First-principles data

r2SCAN ΔSCF predicts that Au on Ti's site in rutile TiO2 (P42/mnm) (charge +1, atom: Au with 6 O at 1.98 to 2.00 Å, part of the defect) (remark: such values missed their lab check, which had only other elements; the frozen core may make Au's shifts too large; less sure, as charge may have moved towards the hole) has an Au 4f XPS chemical shift vs. Au on the Ti site (q = -3) of 5.69 eV and a final-state component of the Au 4f CLS (vs. Au_Ti with q = -3) of -0.19 eV.